Simulation summary

SG4 predicts that Bi3As5Te6 (Pm) has an enthalpy of mixing ΔH_mix from the R-3m end members Bi4Te3 and As4Te3 of 18.53 meV atom⁻¹.